Crystal  Symmetry  System  Functional  Remark  Result
4H-silicon carbide  P63mc  Ta_Si center, 4H polytype, quasicubic silicon site, +1 charge state, defect density 1 × 10²⁰ cm⁻³, without phonon-electron scattering  PBEsol (partly with r²SCAN force constants) + T-matrix and Boltzmann transport  the same calculation in r2SCAN missed its lab check on dopants that give free carriers; the defect's scattering is probably a little low; from a small supercell, whose images affect the defect strongly  ⟨τph-def⁻¹⟩ at 2 THz 5.5 ns⁻¹; ⟨τph-def⁻¹⟩ at 3 THz 190 ns⁻¹; ⟨τph-def⁻¹⟩ at 4 THz 610 ns⁻¹; ⟨τph-def⁻¹⟩ at 6 THz 93 ns⁻¹; ⟨τph-def⁻¹⟩ at 8 THz 79 ns⁻¹; ⟨τph-def⁻¹⟩ at 12 THz 77 ns⁻¹
zinc blende GeSi  -  Cu_Ge center, ordered host, 1×10²⁰ defects per cm³ in charge state -1, excluding free-carrier scattering  r²SCAN + T-matrix and Boltzmann transport  this method missed its lab check on dopants that give free carriers; rough, as its electronic state depends on the k-points; the real, disordered material conducts heat much less well; sensitive to a small gap between the defect's levels  ⟨τph-def⁻¹⟩ at 0.5 THz 0.27 ns⁻¹; ⟨τph-def⁻¹⟩ at 1 THz 7.3 ns⁻¹; ⟨τph-def⁻¹⟩ at 1.5 THz 120 ns⁻¹; ⟨τph-def⁻¹⟩ at 2 THz 220 ns⁻¹; ⟨τph-def⁻¹⟩ at 3 THz 79 ns⁻¹; ⟨τph-def⁻¹⟩ at 4 THz 67 ns⁻¹
α-gallium oxide  -  In_Ga center, with 1 × 10²⁰ cm⁻³ of charge-neutral defects  r²SCAN + T-matrix and Boltzmann transport  this method missed its lab check  ⟨τph-def⁻¹⟩ at 1.5 THz 0.27 ns⁻¹; ⟨τph-def⁻¹⟩ at 2 THz 1.1 ns⁻¹; ⟨τph-def⁻¹⟩ at 3 THz 13 ns⁻¹; ⟨τph-def⁻¹⟩ at 4 THz 48 ns⁻¹; ⟨τph-def⁻¹⟩ at 6 THz 26 ns⁻¹; ⟨τph-def⁻¹⟩ at 8 THz 43 ns⁻¹
zinc blende gallium arsenide  -  Pb_Ga center, N_defect = 1e20 cm^-3, charge state +1, free-carrier scattering omitted  PBEsol (partly with r²SCAN force constants) + T-matrix and Boltzmann transport  the same calculation in r2SCAN missed its lab check on dopants that give free carriers; the defect's scattering is probably a little low; from a small supercell, whose images affect the defect strongly  ⟨τph-def⁻¹⟩ at 0.5 THz 0.069 ns⁻¹; ⟨τph-def⁻¹⟩ at 1 THz 3.0 ns⁻¹; ⟨τph-def⁻¹⟩ at 1.5 THz 140 ns⁻¹; ⟨τph-def⁻¹⟩ at 2 THz 41 ns⁻¹; ⟨τph-def⁻¹⟩ at 3 THz 32 ns⁻¹; ⟨τph-def⁻¹⟩ at 4 THz 16 ns⁻¹